Crystal; Case; Theory; Remark; Result
In 3-atom cluster supported on TiN(111) with a complete NH layer occupying the next layer of N sites; no reaction with the surface; PBEsol; "the same calculation in r2SCAN+rVV10 missed its lab check; an idealized termination"; energy of the non-flat (heaped or upright) geometry referenced to the flat-lying geometry 0.20 eV
reaction Ru(cymene)(chd)(g) + 21/2 CH3OH(g) → Ru(s) + 21/2 CO(g) + 16 CH4(g); chd: 1,3-cyclohexadiene, cymene: p-cymene; ωB97M(2) with measured sublimation enthalpies; the same calculation in ωB97M-V missed its lab check; reaction enthalpy at 298 K -3.59 eV